Task: estimate the DFT-r2SCAN result for a (2 1 1) slab of zirconium carbide (space group Fm-3m) (15.4 Å slab, relaxed in the 1×1 cell, a cut that shares one atomic plane's atoms between the two sides, with C outermost on one side and Zr on the other, on the side cut with C outermost, for the C atom 0.44 Å below the outermost atom) (remark: may depend on the slab's thickness; a molecule has left the face, so the crystal has begun to decompose; r2SCAN probably overstates the clean faces' magnetism).
Answer: outward displacement from the ideal bulk position 0.14 Å, displacement parallel to the surface from the ideal bulk site 0.39 Å, Bader charge -0.88 e, d_min(C-C) 1.283 Å and magnetic moment on the atom 0.00 μ_B

Q: What does DFT-PBEsol give for the step along [010] on the Al-terminated (100) surface of ruthenium aluminide (space group Pm-3m) (unreconstructed, one layer high, from the vicinal (301) surface with terraces 8.9 Å wide, second lowest-energy edge termination in PBEsol at midway chemical potentials, whose least coordinated atom is Al with 8 neighbours, with 0.5 fewer Al atoms per period than the crystal and its terraces would have, for the Al atom with 11 neighbours within 3.09 Å)?
A: The atomic shift from the bulk-truncated position perpendicular to the vicinal plane (positive toward the vacuum) is -0.04 Å and the mean bond strain with respect to the bulk crystal is -0.8 %.

Q: What does DFT-r2SCAN give for the (111) surface of NiAl (space group Pm-3m) (16.5 Å slab, relaxed in the 1×1 cell, cut between atomic planes 0.83 Å apart, with Ni outermost on one side and Al on the other, on the side cut with Ni outermost, for the Al atom 2.26 Å below the outermost atom)?
A: The outward displacement from the ideal bulk position is -0.04 Å, the displacement parallel to the surface from the ideal bulk site is 0.00 Å, the Bader charge is 1.90 e and the d_min(Al-Ni) is 2.262 Å.

Q: What does DFT-r2SCAN give for a (0 0 1) slab of hafnium oxide (space group P2_1/c) (baddeleyite structure, axes a < b < c, β = 100°, 15.6 Å slab, relaxed in the 1×1 cell, cut between atomic planes 0.21 Å apart, with O outermost on both sides, for the Hf atom 0.91 Å below the outermost atom)?
A: The outward displacement from the ideal bulk position is -0.06 Å, the displacement parallel to the surface from the ideal bulk site is 0.11 Å, the Bader charge is 2.58 e and the d_min(Hf-O) is 1.946 Å.

Task: estimate the DFT-PBEsol result for the step edge parallel to [001] between (110) terraces of copper (space group Fm-3m) (stepped (650) face without reconstruction, monolayer steps, 13.9 Å terrace width, 6-coordinate Cu atom counting bonds up to 3.03 Å).
Answer: atomic shift from the bulk-truncated position perpendicular to the vicinal plane (positive toward the vacuum) -0.15 Å, mean bond strain with respect to the bulk crystal -2.7 % and occupied d-band center relative to the Fermi level -2.30 eV

Q: What does DFT-r2SCAN give for a (2 1 0) slab of silicon (space group Fd-3m) (18.2 Å thick slab, relaxed (1×1) surface, cleaved between atomic layers 0.61 Å apart, Si atom 1.61 Å below the topmost atom)?
A: The outward displacement from the ideal bulk position is 0.08 Å, the displacement parallel to the surface from the ideal bulk site is 0.07 Å, the Bader charge is 0.06 e and the d_min(Si-Si) is 2.365 Å.

Task: estimate the DFT-r2SCAN result for a (0001) slab of beryllium (space group P6_3/mmc) (topmost Be site, optimized 1×1 slab, 17.8 Å thick, cut between layers with spacing d = 1.78 Å).
Answer: outward displacement from the ideal bulk position 0.11 Å, displacement parallel to the surface from the ideal bulk site 0.00 Å and d_min(Be-Be) 2.262 Å

Q: What does DFT-PBEsol give for a kink in the [001]-directed step bounding the (110) terrace of molybdenum (space group Im-3m) (non-reconstructed (10 5 -1) vicinal slab, 7.8 Å kink separation, 6.6 Å terrace width, mean for 11-coordinate molybdenum atoms counting bonds up to 3.25 Å)?
A: The atomic shift from the bulk-truncated position perpendicular to the vicinal plane (positive toward the vacuum) is -0.04 Å, the mean bond strain with respect to the bulk crystal is -0.3 % and the occupied d-band center relative to the Fermi level is -2.27 eV.

Task: estimate the DFT-PBEsol result for the step edge parallel to [1-10] between (110) terraces of tantalum (space group Im-3m) (stepped (7 7 -2) face without reconstruction, monolayer steps, 11.5 Å terrace width, 7-coordinate Ta atom counting bonds up to 3.41 Å).
Answer: atomic shift from the bulk-truncated position perpendicular to the vicinal plane (positive toward the vacuum) -0.28 Å, mean bond strain with respect to the bulk crystal -4.6 % and occupied d-band center relative to the Fermi level -1.43 eV

Task: estimate the DFT-r2SCAN result for a (1 0 0) slab of purple plague (space group Fm-3m) (fluorite-type structure, 18.0 Å slab, relaxed in the 1×1 cell, cut between atomic planes 1.50 Å apart, with Al outermost on one side and Au on the other, on the side cut with Al outermost, for the Au atom 1.46 Å below the outermost atom).
Answer: outward displacement from the ideal bulk position 0.02 Å, displacement parallel to the surface from the ideal bulk site 0.00 Å, Bader charge -3.70 e and d_min(Au-Al) 2.575 Å

Q: What does DFT-r2SCAN give for the (100) surface of Ga2O3 (space group C2/m) (β-gallia-type structure, axes b < c < a, β = 104°, 17.9 Å slab, relaxed in the 1×1 cell, cut between atomic planes 1.83 Å apart, with O outermost on both sides, for the O atom 2.17 Å below the outermost atom)?
A: The outward displacement from the ideal bulk position is -0.07 Å, the displacement parallel to the surface from the ideal bulk site is 0.03 Å, the Bader charge is -1.31 e and the d_min(O-Ga) is 1.832 Å.

Q: What does DFT-PBEsol give for the step edge parallel to [001] between (110) terraces of molybdenum disilicide (C11b structure, unreconstructed, one layer high, from the vicinal (310) surface with terraces 4.5 Å wide, mean over the Si atoms with 6 neighbours within 3.13 Å)?
A: The atomic shift from the bulk-truncated position perpendicular to the vicinal plane (positive toward the vacuum) is -0.04 Å and the mean bond strain with respect to the bulk crystal is -0.7 %.

Q: What does DFT-PBEsol give for the step edge parallel to [1-11] between (110) terraces of tungsten disilicide (C11b structure, unreconstructed, one layer high, from the vicinal (3 2 -1) surface with terraces 9.8 Å wide, second lowest-energy edge termination in PBEsol at midway chemical potentials, whose least coordinated atom is Si with 5 neighbours, with 1 more Si atom per period than the crystal and its terraces would have, for the Si atom with 5 neighbours within 3.13 Å)?
A: The atomic shift from the bulk-truncated position perpendicular to the vicinal plane (positive toward the vacuum) is 0.13 Å and the mean bond strain with respect to the bulk crystal is 1.4 %.

Task: estimate the DFT-r2SCAN result for a (1 1 0) slab of titanium nitride (space group Fm-3m) (slab thickness 16.5 Å, 1×1 surface unit cell, geometry optimized, interplanar distance at the cut 1.50 Å, mixed Ti/N termination on both faces, uppermost N atom) (remark: r2SCAN probably overstates the clean faces' magnetism).
Answer: outward displacement from the ideal bulk position -0.04 Å, displacement parallel to the surface from the ideal bulk site 0.00 Å, Bader charge -1.65 e and d_min(N-Ti) 2.015 Å

Q: What does DFT-r2SCAN give for a (1 1 0) slab of niobium (space group Im-3m) (16.4 Å thick slab, relaxed (1×1) surface, cleaved between atomic layers 2.34 Å apart, Nb atom 2.24 Å below the topmost atom)?
A: The outward displacement from the ideal bulk position is -0.01 Å, the displacement parallel to the surface from the ideal bulk site is 0.00 Å, the Bader charge is 0.11 e and the d_min(Nb-Nb) is 2.782 Å.

Q: What does DFT-r2SCAN give for a (11-20) slab of alumina (space group R-3c) (corundum phase, Al atom 0.98 Å beneath the top atom of a relaxed 1×1 slab (16.6 Å thick) with two O-terminated surfaces, cleaved between layers separated by 0.54 Å)?
A: The outward displacement from the ideal bulk position is -0.06 Å, the displacement parallel to the surface from the ideal bulk site is 0.11 Å, the Bader charge is 2.50 e and the d_min(Al-O) is 1.838 Å.

Q: What does DFT-PBEsol give for the A-type step on the (111) surface of nickel disilicide (CaF2-type, unreconstructed vicinal (112), 8.8 Å wide terraces terminated by a complete Si-Ni-Si trilayer, monolayer-high step, lowest-energy edge (PBEsol, midpoint of the chemical potential range), stoichiometric, least coordinated atom Si (CN = 5), at the Ni site with CN = 7 within 2.80 Å)?
A: The atomic shift from the bulk-truncated position perpendicular to the vicinal plane (positive toward the vacuum) is -0.03 Å, the mean bond strain with respect to the bulk crystal is -0.3 % and the occupied d-band center relative to the Fermi level is -3.07 eV.

Q: What does DFT-r2SCAN give for a (1 0 0) slab of carbon (space group Fd-3m) (19.6 Å thick slab, relaxed (1×1) surface, cleaved between atomic layers 0.89 Å apart, C atom 0.77 Å below the topmost atom)?
A: The outward displacement from the ideal bulk position is 0.04 Å, the displacement parallel to the surface from the ideal bulk site is 0.00 Å, the Bader charge is 0.03 e, the d_min(C-C) is 1.474 Å and the magnetic moment on the atom is 0.03 μ_B.

Task: estimate the DFT-r2SCAN result for a (1 1 1) slab of sodium chloride (space group Fm-3m) (slab thickness 16.2 Å, surface cell 1×1, ions relaxed, plane spacing d = 1.62 Å at the cut, as-cut terminations Na and Cl, Cl side, Na atom at depth 1.42 Å (outermost atom at 0)) (remark: may depend on the slab's thickness).
Answer: outward displacement from the ideal bulk position 0.26 Å, displacement parallel to the surface from the ideal bulk site 0.00 Å, Bader charge 0.87 e, d_min(Na-Cl) 2.69 Å and magnetic moment on the atom 0.00 μ_B

Task: estimate the DFT-r2SCAN result for the (100) surface of TaAl3 (space group I4/mmm) (D022 structure, 15.3 Å slab, relaxed in the 1×1 cell, cut between atomic planes 1.92 Å apart, with Ta and Al outermost on both sides, for the Al atom 0.01 Å below the outermost atom).
Answer: outward displacement from the ideal bulk position 0.00 Å, displacement parallel to the surface from the ideal bulk site 0.00 Å, Bader charge 0.41 e and d_min(Al-Ta) 2.708 Å

Task: estimate the DFT-r2SCAN result for a (01-12) slab of aluminum nitride (space group P6_3mc) (Al atom lying 1.88 Å under the outermost atom on one side of a 18.3 Å wurtzite slab, after relaxation in the 1×1 cell, corrugated cut whose halves intermesh by 0.61 Å and both end in N) (remark: may depend on the slab's thickness).
Answer: outward displacement from the ideal bulk position 0.02 Å, displacement parallel to the surface from the ideal bulk site 0.02 Å, Bader charge 1.90 e, d_min(Al-N) 1.89 Å and magnetic moment on the atom 0.06 μ_B

Q: What does DFT-r2SCAN give for a (11-22) slab of tantalum nitride (space group P-6m2) (WC-type structure, 15.4 Å slab, relaxed in the 1×1 cell, cut between atomic planes 1.03 Å apart, with Ta and N outermost on both sides, for the Ta atom 0.02 Å below the outermost atom)?
A: The outward displacement from the ideal bulk position is -0.05 Å, the displacement parallel to the surface from the ideal bulk site is 0.07 Å, the Bader charge is 1.42 e and the d_min(Ta-N) is 1.974 Å.

Task: estimate the DFT-PBEsol result for the close-packed steps (A and B in turn) on the (0001) surface of Ru (space group P63/mmc) (unreconstructed, one layer high, from the vicinal (0 1 -1 12) surface with terraces 14.0 Å wide, mean of two alternating steps, mean over the Ru atoms with 9 neighbours within 3.15 Å).
Answer: atomic shift from the bulk-truncated position perpendicular to the vicinal plane (positive toward the vacuum) -0.08 Å, mean bond strain with respect to the bulk crystal -1.1 % and occupied d-band center relative to the Fermi level -2.78 eV

Task: estimate the DFT-r2SCAN result for the (100) surface of IrAl (space group Pm-3m) (17.9 Å slab, relaxed in the 1×1 cell, cut between atomic planes 1.50 Å apart, with Al outermost on one side and Ir on the other, on the side cut with Al outermost, for the outermost Al atom).
Answer: outward displacement from the ideal bulk position 0.10 Å, displacement parallel to the surface from the ideal bulk site 0.00 Å, Bader charge 1.47 e and d_min(Al-Ir) 2.593 Å

Q: What does DFT-r2SCAN give for the (110) surface of NbC (space group Fm-3m) (15.8 Å slab, relaxed in the 1×1 cell, cut between atomic planes 1.58 Å apart, with Nb and C outermost on both sides, for the outermost C atom) (remark: may depend on the slab's thickness; r2SCAN probably overstates the clean faces' magnetism)?
A: The outward displacement from the ideal bulk position is -0.01 Å, the displacement parallel to the surface from the ideal bulk site is 0.00 Å, the Bader charge is -1.56 e and the d_min(C-Nb) is 2.16 Å.

Task: estimate the DFT-r2SCAN result for a (1 0 0) slab of magnesium fluoride (space group P4_2/mnm) (rutile form, slab 18.4 Å thick, relaxed with (1×1) periodicity, cleavage between atomic layers separated by 0.49 Å, top and bottom terminated by F, for the fluorine atom closest to the vacuum).
Answer: outward displacement from the ideal bulk position 0.07 Å, displacement parallel to the surface from the ideal bulk site 0.24 Å, Bader charge -0.85 e and d_min(F-Mg) 1.896 Å

Q: What does DFT-PBEsol give for the B step edge (close-packed, triangular microfacet) on the (111) face of aluminum (space group Fm-3m) (stepped (221) face without reconstruction, monolayer steps, 8.2 Å terrace width, mean of the 9-coordinate Al atoms counting bonds up to 3.41 Å)?
A: The atomic shift from the bulk-truncated position perpendicular to the vicinal plane (positive toward the vacuum) is 0.01 Å and the mean bond strain with respect to the bulk crystal is -0.6 %.

Task: estimate the DFT-r2SCAN result for a (1 0 1) slab of diplatinum silicide (space group I4/mmm) (16.4 Å slab, relaxed in the 1×1 cell, cut between atomic planes 1.64 Å apart, with Pt outermost on both sides, for the Pt atom 1.44 Å below the outermost atom).
Answer: outward displacement from the ideal bulk position -0.05 Å, displacement parallel to the surface from the ideal bulk site 0.18 Å, Bader charge -0.67 e and d_min(Pt-Si) 2.431 Å

Task: estimate the DFT-PBEsol result for the B step (close-packed, with a triangular microfacet) on the (111) surface of CoSi2 (fluorite structure, unreconstructed, terrace ending in a whole Si-Co-Si layer, one layer high, from the vicinal (553) surface with terraces 14.1 Å wide, second lowest-energy edge termination in PBEsol at midway chemical potentials, whose least coordinated atom is Si with 4 neighbours, with 1 more Si atom per period than the crystal and its terraces would have, for the Si atom with 4 neighbours within 2.76 Å).
Answer: atomic shift from the bulk-truncated position perpendicular to the vicinal plane (positive toward the vacuum) 0.02 Å and mean bond strain with respect to the bulk crystal -1.3 %

Task: estimate the DFT-PBEsol result for the step edge parallel to [010] between (100) terraces of iridium (space group Fm-3m) (stepped (501) face without reconstruction, monolayer steps, 9.6 Å terrace width, 9-coordinate Ir atom counting bonds up to 3.25 Å).
Answer: atomic shift from the bulk-truncated position perpendicular to the vicinal plane (positive toward the vacuum) -0.03 Å, mean bond strain with respect to the bulk crystal -1.0 % and occupied d-band center relative to the Fermi level -3.22 eV

Task: estimate the DFT-r2SCAN result for a (1 1 0) slab of magnesium oxide (space group Fm-3m) (Mg atom 0.09 Å beneath the outermost atom of a relaxed 1×1 slab, Mg–O-terminated on both sides, thickness 16.3 Å, interlayer spacing 1.48 Å at the cleavage plane).
Answer: outward displacement from the ideal bulk position -0.13 Å, displacement parallel to the surface from the ideal bulk site 0.00 Å, Bader charge 1.65 e and d_min(Mg-O) 1.995 Å

Q: What does DFT-PBEsol give for a kink in the step along [011] on the (100) surface of Ni (space group Fm-3m) (unreconstructed, from the vicinal (11 -2 1) surface with kinks 7.3 Å apart and terraces 9.0 Å wide, for the Ni atom with 11 neighbours within 2.94 Å)?
A: The atomic shift from the bulk-truncated position perpendicular to the vicinal plane (positive toward the vacuum) is 0.03 Å, the mean bond strain with respect to the bulk crystal is -0.6 %, the occupied d-band center relative to the Fermi level is -2.06 eV and the magnetic moment on the atom is 0.65 μ_B.